Computed values

monoclinic GaB3AsBi3 [Cm, monoclinic] was studied in GGA-PBEsol, where its cell volume per atom equals 21 Å3/atom.
Within GGA-PBEsol, In5Al3P8 [R3m] is found to have a cell volume per atom of 23 Å3/atom.